Simulation summary

With PBE0-D3(BJ) on r2SCAN+rVV10 geometries, we obtain for the reaction Al-O + HF → Al-F + H-O of one molecule with one Al-O bond in Zr2Al2O7 in the amorphous state (attack at Al with 6 O nearest neighbors, breaking a typical 1.85 Å bond to O, which has 2 Al and 1 Zr neighbors and bond angles of 111° and 114° with that bond) (remark: a learned potential made the glass) a computed gap of the cell at Γ (before the molecule comes) of 6.20 eV.
Calculations on a C atom (bonded to 3 H and C) of intact adsorbed BuPO3H2 on dehydrated amorphous SiO2 with strained, exposed Si sites and 1.4 free OH/nm² (0.69 nm⁻² coverage) with r2SCAN ΔSCF on r2SCAN+rVV10 geometries (remark: not checked against measurements; one small patch, and a learned potential made the glass; the surface is metastable, as it has a lower form; at best metastable, as a reacted form is lower) yield a core-level C 1s binding-energy shift (relative to C bonded to 3 H and C in gaseous BuPO3H2) of 0.21 eV, an initial-state part of the C 1s shift (relative to C bonded to 3 H and C in gaseous BuPO3H2) of 0.72 eV and a final-state (screening) part of the C 1s shift (relative to C bonded to 3 H and C in gaseous BuPO3H2) of -0.51 eV.
Calculations on the Al–O complex (Al_Ga–O_i) in monoclinic InGaZnO4 [P2/m] (Ga and Zn ordered in rows, charge 0, Cs symmetry, local vibrational mode: the highest of 2, mainly a stretch of O-O) with PBEsol at r2SCAN's lattice (remark: its lab check passed, but had no case like this) yield a harmonic wavenumber of 970 cm-1.
With HSE06 hybrid DFT, we obtain for a Co-on-Si substitution (Co_Si) in 4H-SiC (polytype: 4H, defect charge: 0, total spin: 1/2, Si site: hexagonal, approx. defect point group: Cs) (remark: may be spin-contaminated) a net spin on all the C atoms of -0.53 electrons, a net spin on all the Co atoms of 1.47 electrons and a net spin on all the Si atoms of 0.06 electrons.
Calculations on the gas-phase ion-pair formation e⁻ + AlMe(O2CH) → Al(O2CH)⁺ + CH3⁻ + e⁻ with B2GP-PLYP-D3(BJ)//ωB97X-D3(BJ) (remark: not checked against measurements) yield a thermochemical threshold energy at 0 K of 10.08 eV.
Calculations on initially unpassivated, dimerized silicon (100) in the buckled p(2×2) structure, after taking up 3.4 HBr per nm² by adsorption (surface unit cell of 1.18 nm²) with r2SCAN+rVV10 yield a mean Bader charge (added H bonded to 1 Si) of -0.65 e and a mean H-Si bond length (added H bonded to 1 Si) of 1.489 Å.
Calculations on an As-on-N substitution (As_N) in beta-Si3N4 (6h position of the nitrogen sublattice, defect charge +2, arsenic moved off the lattice site as in a vacancy-interstitial complex, 1×10^20 defects per cm³, scattering by free carriers omitted, mean over crystal directions) with PBEsol (partly with r2SCAN force constants) + T-matrix and Boltzmann transport (remark: the same calculation in r2SCAN missed its lab check on dopants that give free carriers; this method makes the pure crystal's conductivity far too high) yield a lattice thermal conductivity at 300 K (with only the defect's mass change) of 84.0 W/(m K).
Calculations on HiPr-amd adsorbed on Al-terminated θ-CuAl2(001) (HiPr-amd: N,N'-diisopropylacetamidine) with rev-vdW-DF2 yield a zero-point energy change on adsorption of 0.04 eV, a net Bader charge on the adsorbate of -1.70 e, a work function change on adsorption (one adsorbate per 1.83 nm²) of -0.76 eV and a highest harmonic wavenumber of the adsorbate of 3321 cm-1.
Calculations on the reaction chain-C6* → CCCCC* + C* on Si-terminated IrSi(011) (axes b < a < c) (chain-C6: a chain of bare carbon atoms) with r2SCAN+rVV10//rev-vdW-DF2 (remark: the same calculation in rev-vdW-DF2 missed its lab check) yield an activation barrier from the adsorbed reactant of 1.97 eV.
Calculations on gaseous MoCl(NCMe)2⁺ (quintet, cation of: bis(acetonitrile)chloromolybdenum) with ωB97X-D3(BJ) yield a Mo-Cl distance of 2.272 Å, a shortest Mo-N distance (center to ligand) of 2.087 Å, a longest Mo-N distance (center to ligand) of 2.159 Å, a smallest Cl-Mo-N angle of 110 degrees, a largest Cl-Mo-N angle of 158 degrees and a N-Mo-N angle of 92 degrees.
With DFT (PBEsol), we obtain for rutile-type TiO2 with 1 Ge substituted for Ti per 8 formula units ((110) epitaxial film at a biaxial misfit strain of -2%, C2/m phase) (remark: not checked against measurements; for one orientation of the dopants) a computed band gap of 1.94 eV.
With DFT (PBEsol), we obtain for germanium-doped wurtzite Al0.67Sc0.33N (6.25% of the cation sites) with 2.08% compensating cation vacancies (zero stress, one Al28Sc16Ge3N48 special quasirandom structure (SQS), single-domain) (remark: the same calculation in r2SCAN+rVV10 missed its lab check) a piezoelectric constant d33 of 27.5 pm/V, a piezoelectric constant d31 of -9.3 pm/V, a piezoelectric constant d15 of -2.8 pm/V and a piezoelectric constant d33,f of a clamped film (along c) of 15.04 pm/V.